DFT results

compound; space group; case; theory; remark; work function [eV]; measured
ZrNbSi; Pnma; (010) surface, 3.6 Å film; MS-PBEl; -; 3.16; -
Ga4CuPt2Ba; #166; (10-10) surface plane, d_slab = 3.7 Å; rev-vdW-DF2; -; 4.13; -
ZnNiY2; #123; (110) surface plane, d_slab = 12.1 Å; mBEEF; -; 3.39; -
In4Ag; #139; (110) surface plane, d_slab = 7.0 Å; SCAN+rVV10; -; 4.22; -
SrIr2As2; I4/mmm; (100) surface, 6.1 Å film; r2SCAN+SOC; -; 4.17; -
Hf2GeN; #194; (11-20) surface plane, d_slab = 8.0 Å; BEEF-vdW; -; 3.75; -
Ir4Cr; -; (110)-oriented slab, ~8 Å slab cut parallel to {210} of the cubic parent structure, with Co occupying the outermost Ir sites; r2SCAN; doubtful; 4.55; -
Rh3Cu7; C2/m; (110) surface, 7.0 Å film; HISS; -; 4.65; -
BiSnSc4N2; #187; (11-20) surface plane, d_slab = 8.3 Å; PBEsol; -; 3.51; -
Ag3Ti2; #129; (100) surface plane, d_slab = 10.0 Å; r2SCAN; -; 3.71; -
Au2Ag3; Fdd2; (100) surface, 9.7 Å film; MS-PBEl; -; 4.64; -
Ta4Nb3; R-3m; (0001) surface, 6.6 Å film; r2SCAN+SOC; -; 3.81; -
In3Ir2; -; (0001)-oriented slab, ≈11 Å thick, In → Cd substitution at the outermost In sites; PBEsol; -; 3.97; -
Cr5V; #65; (010) surface plane, d_slab = 12.0 Å; rev-vdW-DF2; -; 5.00; -
Al3Cu2PtZr3; #189; (10-10) surface plane, d_slab = 5.7 Å; PBEsol; -; 3.42; -
IrGe4; Ccce; (001) surface, 11.4 Å film; HSE06; -; 4.42; -
AlB2-type TiB2; P6/mmm; (10-11) surface, 8.1 Å film; HSE06; -; 4.60; TiB2 (P6/mmm): work function 3.95 eV (Richardson constant 35 A/cm2/K2, thermionic emission)
Nb2Ti4CN5; #12; (100) surface plane, d_slab = 9.1 Å; r2SCAN; -; 3.08; -
Pt3Ru2; #166; (10-11) surface plane, d_slab = 7.0 Å; HSE06; -; 5.23; -
In8Zn; -; (100)-oriented slab, ~10 Å slab cut parallel to {110} of the cubic parent structure, with Hg occupying the outermost In sites; r2SCAN; -; 4.10; -
BiSbSeTe2; -; Sb-site Sn in a sheet, on 1 of 7 sublattice sites; LDA; -; 5.14; -
AuSb2S2; -; Te substituting for Sb (5-fold site) in a sheet, 1 in 8; LDA; doubtful; 4.73; -
Ir3VCa2; #194; (10-10) surface plane, d_slab = 9.5 Å; vdW-DF-cx; -; 2.27; -
ZrGe3; -; (001)-oriented slab, around 10 Å in thickness; r2SCAN; -; 4.33; -